Computed values

Within r²SCAN+rVV10, tetragonal ZrO2 (P42/nmc) whose cation sites are 3.12% La and 3.12% Al and whose O sites are 1.56% vacant for charge compensation (σ = 0, single SQS configuration, Zr30LaAlO63) (remark: not checked against measurements) is found to have a shortest edge of the pseudocubic cell of 5.095 Å, a middle edge of the pseudocubic cell of 5.100 Å and a longest edge of the pseudocubic cell of 5.195 Å.
monoclinic (P21/c) HfO2 with Y on 12.5% of the cation sites and compensating vacancies on 3.12% of the O sites (clamped to the polar phase's (111) plane at +2% biaxial strain, in its own lowest orientation, one quasi-random Hf28Y4O62 cell) was studied in DFT (LDA) (remark: not checked against measurements), where its shortest edge of the pseudocubic cell equals 4.951 Å, its middle edge of the pseudocubic cell equals 5.076 Å and its longest edge of the pseudocubic cell equals 5.278 Å.
tetragonal P42/nmc Hf0.5Zr0.5O2 with Cr substituting 12.5% of the cation sites and charge-compensating vacancies on 3.12% of the O sites (σ = 0, single SQS configuration, Hf14Zr14Cr4O62) was studied in DFT (LDA) (remark: not checked against measurements; the tetragonal cell is distorted, and is tetragonal only on average), where its shortest edge of the pseudocubic cell equals 4.984 Å, its middle edge of the pseudocubic cell equals 5.018 Å and its longest edge of the pseudocubic cell equals 5.066 Å.
Within DFT (LDA), the antipolar Pbca phase of ZrO2 with Al and Ta substituted on 12.5% and 12.5% of the cation sites, respectively (σ = 0, single SQS configuration, Zr24Al4Ta4O64) (remark: not checked against measurements) is found to have a shortest edge of the pseudocubic cell of 4.918 Å, a middle edge of the pseudocubic cell of 4.980 Å and a longest edge of the pseudocubic cell of 5.146 Å.
monoclinic (P21/c) Hf0.5Zr0.5O2 with Gd on 12.5% of the cation sites and compensating vacancies on 3.12% of the O sites (clamped to the polar phase's (001) plane at 0% biaxial strain, in its own lowest orientation, one quasi-random Hf14Zr14Gd4O62 cell) was studied in DFT-PBEsol (remark: not checked against measurements), where its shortest edge of the pseudocubic cell equals 5.080 Å, its middle edge of the pseudocubic cell equals 5.257 Å and its longest edge of the pseudocubic cell equals 5.319 Å.
ZrO2:Mg (3.12 cat%) in the monoclinic P21/c phase with compensating V_O on 1.56% of sites (epitaxially strained to the (001) plane of the polar phase at +2% biaxial strain, in its own lowest-energy orientation, single Zr31MgO63 SQS) was studied in r²SCAN+rVV10 (remark: not checked against measurements), where its shortest edge of the pseudocubic cell equals 5.153 Å, its middle edge of the pseudocubic cell equals 5.160 Å and its longest edge of the pseudocubic cell equals 5.367 Å.
Within DFT-PBEsol, the antipolar Pbca phase of Hf0.5Zr0.5O2 with Y and P substituted on 9.38% and 9.38% of the cation sites, respectively (σ = 0, single SQS configuration, Hf13Zr13Y3P3O64) (remark: not checked against measurements) is found to have a shortest edge of the pseudocubic cell of 5.038 Å, a middle edge of the pseudocubic cell of 5.147 Å and a longest edge of the pseudocubic cell of 5.290 Å.
tetragonal P42/nmc HfO2 with Sr substituting 3.12% of the cation sites and charge-compensating vacancies on 1.56% of the O sites (epitaxially strained to the (111) plane of the polar phase at +3% biaxial strain, in its own lowest-energy orientation, single Hf31SrO63 SQS) was studied in DFT-r2SCAN (remark: not checked against measurements; the tetragonal cell is distorted, and is tetragonal only on average), where its shortest edge of the pseudocubic cell equals 5.144 Å, its middle edge of the pseudocubic cell equals 5.153 Å and its longest edge of the pseudocubic cell equals 5.225 Å.
Within DFT (LDA), tetragonal P42/nmc ZrO2 with Ca substituting 3.12% of the cation sites and charge-compensating vacancies on 1.56% of the O sites (epitaxially strained to the (111) plane of the polar phase at 0% biaxial strain, in its own lowest-energy orientation, single Zr31CaO63 SQS) (remark: not checked against measurements) is found to have a shortest edge of the pseudocubic cell of 5.046 Å, a middle edge of the pseudocubic cell of 5.046 Å and a longest edge of the pseudocubic cell of 5.124 Å.
Within DFT-PBEsol, tetragonal P42/nmc Hf0.5Zr0.5O2 with Y substituting 6.25% of the cation sites and charge-compensating vacancies on 1.56% of the O sites (epitaxially strained to the (001) plane of the polar phase at +1% biaxial strain, in its own lowest-energy orientation, single Hf15Zr15Y2O63 SQS) (remark: not checked against measurements; the tetragonal cell is distorted, and is tetragonal only on average) is found to have a shortest edge of the pseudocubic cell of 5.070 Å, a middle edge of the pseudocubic cell of 5.100 Å and a longest edge of the pseudocubic cell of 5.306 Å.
Within DFT-PBEsol, polar orthorhombic (Pca21) Hf0.5Zr0.5O2 with Ge on 6.25% of the cation sites (clamped to the polar phase's (001) plane at -1% biaxial strain, in its own lowest orientation, one quasi-random Hf15Zr15Ge2O64 cell) (remark: not checked against measurements) is found to have a shortest edge of the pseudocubic cell of 4.964 Å, a middle edge of the pseudocubic cell of 5.077 Å and a longest edge of the pseudocubic cell of 5.214 Å.
Within DFT-r2SCAN, tetragonal P42/nmc Hf0.5Zr0.5O2 with Gd substituting 18.8% of the cation sites and charge-compensating vacancies on 4.69% of the O sites (σ = 0, single SQS configuration, Hf13Zr13Gd6O61) (remark: not checked against measurements; the tetragonal cell is distorted, and is tetragonal only on average; nearer to cubic than to tetragonal) is found to have a shortest edge of the pseudocubic cell of 5.155 Å, a middle edge of the pseudocubic cell of 5.165 Å and a longest edge of the pseudocubic cell of 5.166 Å.
HfO2:Yb (6.25 cat%) in the monoclinic P21/c phase with compensating V_O on 1.56% of sites (σ = 0, single SQS configuration, Hf30Yb2O63) was studied in DFT-r2SCAN (remark: not checked against measurements), where its shortest edge of the pseudocubic cell equals 5.132 Å, its middle edge of the pseudocubic cell equals 5.193 Å and its longest edge of the pseudocubic cell equals 5.304 Å.
Within DFT (LDA), titanium-doped tetragonal-phase HfO2 (P42/nmc), doping level 6.25% of cation sites (epitaxially strained to the (001) plane of the polar phase at -3% biaxial strain, in its own lowest-energy orientation, single Hf30Ti2O64 SQS) (remark: not checked against measurements; the tetragonal cell is distorted, and is tetragonal only on average) is found to have a shortest edge of the pseudocubic cell of 4.809 Å, a middle edge of the pseudocubic cell of 5.015 Å and a longest edge of the pseudocubic cell of 5.204 Å.
tetragonal P42/nmc Hf0.5Zr0.5O2 with Ba substituting 3.12% of the cation sites and charge-compensating vacancies on 1.56% of the O sites (epitaxially strained to the (001) plane of the polar phase at -1% biaxial strain, in its own lowest-energy orientation, single Zr16Hf15BaO63 SQS) was studied in DFT-PBEsol (remark: not checked against measurements; the tetragonal cell is distorted, and is tetragonal only on average), where its shortest edge of the pseudocubic cell equals 4.987 Å, its middle edge of the pseudocubic cell equals 5.142 Å and its longest edge of the pseudocubic cell equals 5.210 Å.
tetragonal (P42/nmc) ZrO2 with Ge on 9.38% of the cation sites (stress-free, one quasi-random Zr29Ge3O64 cell) was studied in r²SCAN+rVV10 (remark: not checked against measurements), where its shortest edge of the pseudocubic cell equals 5.055 Å, its middle edge of the pseudocubic cell equals 5.070 Å and its longest edge of the pseudocubic cell equals 5.207 Å.
Within DFT (LDA), antipolar Pbca ZrO2 co-doped with 3.12% Nb on the cation sublattice and 1.56% N on the anion sublattice (σ = 0, single SQS configuration, Zr31NbO63N) (remark: not checked against measurements) is found to have a shortest edge of the pseudocubic cell of 4.981 Å, a middle edge of the pseudocubic cell of 5.026 Å and a longest edge of the pseudocubic cell of 5.210 Å.
tetragonal P42/nmc Hf0.5Zr0.5O2 with Sc substituting 12.5% of the cation sites and charge-compensating vacancies on 3.12% of the O sites (epitaxially strained to the (111) plane of the polar phase at -2% biaxial strain, in its own lowest-energy orientation, single Hf14Zr14Sc4O62 SQS) was studied in DFT-PBEsol (remark: not checked against measurements), where its shortest edge of the pseudocubic cell equals 5.044 Å, its middle edge of the pseudocubic cell equals 5.047 Å and its longest edge of the pseudocubic cell equals 5.116 Å.
Within DFT-r2SCAN, tetragonal P42/nmc Hf0.5Zr0.5O2 with Er substituting 6.25% of the cation sites and charge-compensating vacancies on 1.56% of the O sites (epitaxially strained to the (111) plane of the polar phase at +2% biaxial strain, in its own lowest-energy orientation, single Hf15Zr15Er2O63 SQS) (remark: not checked against measurements; the tetragonal cell is distorted, and is tetragonal only on average) is found to have a shortest edge of the pseudocubic cell of 5.116 Å, a middle edge of the pseudocubic cell of 5.138 Å and a longest edge of the pseudocubic cell of 5.243 Å.
Within DFT-PBEsol, HfO2:Ca (3.12 cat%) in the monoclinic P21/c phase with compensating V_O on 1.56% of sites (epitaxially strained to the (001) plane of the polar phase at -3% biaxial strain, in its own lowest-energy orientation, single Hf31CaO63 SQS) (remark: not checked against measurements) is found to have a shortest edge of the pseudocubic cell of 4.870 Å, a middle edge of the pseudocubic cell of 5.075 Å and a longest edge of the pseudocubic cell of 5.403 Å.
Within DFT (LDA), Hf0.5Zr0.5O2:La (12.5 cat%) in the monoclinic P21/c phase with compensating V_O on 3.12% of sites (epitaxially strained to the (001) plane of the polar phase at 0% biaxial strain, in its own lowest-energy orientation, single Hf14Zr14La4O62 SQS) (remark: not checked against measurements) is found to have a shortest edge of the pseudocubic cell of 5.067 Å, a middle edge of the pseudocubic cell of 5.228 Å and a longest edge of the pseudocubic cell of 5.291 Å.
Within DFT-PBEsol, monoclinic P21/c HfO2 doped with 12.5% Ce on the cation sites (epitaxially strained to the (001) plane of the polar phase at +2% biaxial strain, in its own lowest-energy orientation, single Hf28Ce4O64 SQS) (remark: not checked against measurements) is found to have a shortest edge of the pseudocubic cell of 5.173 Å, a middle edge of the pseudocubic cell of 5.173 Å and a longest edge of the pseudocubic cell of 5.371 Å.
monoclinic (P21/c) ZrO2 with Al on 12.5% of cation sites and F on 6.25% of anion sites (σ = 0, single SQS configuration, Zr28Al4O60F4) was studied in r²SCAN+rVV10 (remark: not checked against measurements), where its shortest edge of the pseudocubic cell equals 5.097 Å, its middle edge of the pseudocubic cell equals 5.120 Å and its longest edge of the pseudocubic cell equals 5.349 Å.
Within r²SCAN+rVV10, antipolar orthorhombic (Pbca) HfO2 with Si on 12.5% of the cation sites, with the dopants filling adjacent cation planes in turn, normal to the polar phase's a axis (stress-free, Hf28Si4O64 cell) (remark: not checked against measurements) is found to have a shortest edge of the pseudocubic cell of 4.975 Å, a middle edge of the pseudocubic cell of 5.045 Å and a longest edge of the pseudocubic cell of 5.121 Å.
ZrO2:Y (6.25 cat%) in the monoclinic P21/c phase with compensating V_O on 1.56% of sites (epitaxially strained to the (111) plane of the polar phase at +1% biaxial strain, in its own lowest-energy orientation, single Zr30Y2O63 SQS) was studied in DFT-PBEsol (remark: not checked against measurements), where its shortest edge of the pseudocubic cell equals 4.968 Å, its middle edge of the pseudocubic cell equals 5.111 Å and its longest edge of the pseudocubic cell equals 5.315 Å.
Within DFT (LDA), polar orthorhombic (Pca21) ZrO2 with Ti on 6.25% of the cation sites (epitaxially strained to the (001) plane of the polar phase at -1% biaxial strain, in its own lowest-energy orientation, single Zr30Ti2O64 SQS) (remark: not checked against measurements) is found to have a shortest edge of the pseudocubic cell of 4.945 Å, a middle edge of the pseudocubic cell of 5.048 Å and a longest edge of the pseudocubic cell of 5.149 Å.
Within DFT-PBEsol, cerium-doped tetragonal-phase ZrO2 (P42/nmc), doping level 6.25% of cation sites (epitaxially strained to the (001) plane of the polar phase at -2% biaxial strain, in its own lowest-energy orientation, single Zr30Ce2O64 SQS) (remark: not checked against measurements) is found to have a shortest edge of the pseudocubic cell of 4.976 Å, a middle edge of the pseudocubic cell of 5.129 Å and a longest edge of the pseudocubic cell of 5.168 Å.
Within DFT-r2SCAN, monoclinic HfO2, space group P21/c (coherent with the (011) plane of the polar phase at -1% biaxial strain, in its own most stable orientation) (remark: not checked against measurements) is found to have a shortest edge of the pseudocubic cell of 5.108 Å, a middle edge of the pseudocubic cell of 5.194 Å and a longest edge of the pseudocubic cell of 5.391 Å.
Within DFT (LDA), ZrO2:Sr (3.12 cat%) in the monoclinic P21/c phase with compensating V_O on 1.56% of sites (epitaxially strained to the (001) plane of the polar phase at 0% biaxial strain, in its own lowest-energy orientation, single Zr31SrO63 SQS) (remark: not checked against measurements) is found to have a shortest edge of the pseudocubic cell of 5.021 Å, a middle edge of the pseudocubic cell of 5.222 Å and a longest edge of the pseudocubic cell of 5.249 Å.
monoclinic (P21/c) Hf0.5Zr0.5O2 with N on 3.12% of the anion sites and compensating vacancies on 1.56% of the O sites (clamped to the polar phase's (001) plane at +2% biaxial strain, in its own lowest orientation, one quasi-random Hf16Zr16O61N2 cell) was studied in DFT-PBEsol (remark: not checked against measurements), where its shortest edge of the pseudocubic cell equals 5.137 Å, its middle edge of the pseudocubic cell equals 5.137 Å and its longest edge of the pseudocubic cell equals 5.343 Å.
ZrO2 in the antipolar orthorhombic phase, space group Pbca (No. 61) (coherent with the (001) plane of the polar phase at -1% biaxial strain, in its own most stable orientation) was studied in DFT-PBEsol (remark: not checked against measurements), where its shortest edge of the pseudocubic cell equals 5.000 Å, its middle edge of the pseudocubic cell equals 5.095 Å and its longest edge of the pseudocubic cell equals 5.204 Å.
ZrO2 with the monoclinic P21/c structure and dual cation substitution by Ga (3.12%) and Nb (3.12%) (σ = 0, single SQS configuration, Zr30GaNbO64) was studied in DFT-r2SCAN (remark: not checked against measurements), where its shortest edge of the pseudocubic cell equals 5.141 Å, its middle edge of the pseudocubic cell equals 5.199 Å and its longest edge of the pseudocubic cell equals 5.335 Å.